La3As2Te in Immm by SevenNet-0 (machine-learned potential) → B_0 61 GPa
HfThBr8 in I-4m2 by DFT (PBEsol) → B_0 37 GPa
Y2InBiO7 in Ama2 by SevenNet-0 (machine-learned potential) → B_0 143 GPa
PtPd3 in Cmmm by DFT (PBEsol) → B_0 228 GPa